Calculated properties

Calculations on a pair made of fluorine in an interstitial position and a substitutional chlorine impurity at the carbon site in 4H-SiC (4H polytype, charge -1, spin 1/2, on the hexagonal site of C, about C1 symmetry, nucleus: Si with 4 C at 1.88 to 1.90 Å and 1 Si at 2.64 Å, 2.64 Å from the atom with the most spin) with DD-PBE0 on HSE06 geometries yield an atomic spin population (Voronoi partitioning) of 0.053 electrons.
With r2SCAN on HSE06 geometries, we obtain for Ba on Hf's site next to W on Hf's site in monoclinic HfO2 (space group P21/c) (charge -1, spin 1/2, about C1 symmetry, nucleus: W with 6 O at 1.76 to 2.11 Å, part of the defect and with the most spin) an atomic spin population (Voronoi partitioning) of 0.748 electrons.